Simulation summary

Ba2TiVS6 [P-3m1] was studied in SevenNet-0 (machine-learned potential) (remark: doubtful: the cell and its end members may not have kept one structure), where its mixing energy relative to BaTiS3 and BaVS3 in the P63/mmc structure equals -4.290 meV per atom.